DFT results

With PBEsol, we obtain for Cu self-diffusion along the coincidence interface of Cu(111) with N-terminated TiN(111) (matched at 4:3 surface cells, rotated by 30°, TiN strained by -2.4% and -2.4%) (remark: the same calculation in r2SCAN missed its lab check; an idealized interface; may depend on the cell's width) a diffusion activation energy along [-101], including any defect formation of 1.02 eV, a diffusion activation energy along [1-21], including any defect formation of 1.02 eV and a minimum activation energy over directions, referenced to bulk diffusion of -1.05 eV.
Calculations on O transport along the (10-13)/[1-210] symmetric tilt grain boundary in hexagonal close-packed Ru with RPBE (remark: the same calculation in r2SCAN missed its lab check) yield a diffusion activation energy along [1-210], including any defect formation of 0.46 eV, a diffusion activation energy along [30-3-2], including any defect formation of 1.84 eV, a minimum activation energy over directions, referenced to bulk diffusion of -0.53 eV and a lowest grain-boundary diffusion activation energy relative to bulk, including the segregation energy of -1.49 eV.